## SiO2 in P3121, trigonal, α-quartz-type, [10-10] compressive loading, uniaxial stress conditions
HSE06 on r2SCAN geometries results
remark: on a coarse k-mesh that may miss the band edges
energy gap Eg at the strain of maximum r2SCAN stress: 7.22 eV

## clean (100) surface of TiN, reaction Mo(PhEt)2 → Mo(PhEt)* + PhEt* (Mo(PhEt)2 = bis(ethylbenzene)molybdenum), in-plane cell area 1.16 nm²
RPBE//r2SCAN+rVV10 results
remark: not checked against measurements; a structure isn't fully relaxed
energy change of reaction from isolated reactants to adsorbed products: 0.40 eV